* a free-standing (101) film of 5 cation layers cut from tetragonal (P42/nmc) ZrO2, indexed on a 3.6 × 3.6 × 5.2 Å cell, at +1.5% biaxial strain, bare: r2SCAN+rVV10 (remark: not checked against measurements) bulk in-plane stress parallel to the 7.30 Å cell axis at the film's strain (negative if compressive) 4.25 GPa, normal stress in the film plane at 90° to the 7.30 Å cell edge for bulk material under identical strain (compression negative) 2.24 GPa, magnitude of the in-plane shear stress along the 7.30 Å cell edge in the bulk crystal at the same strain 0.00 GPa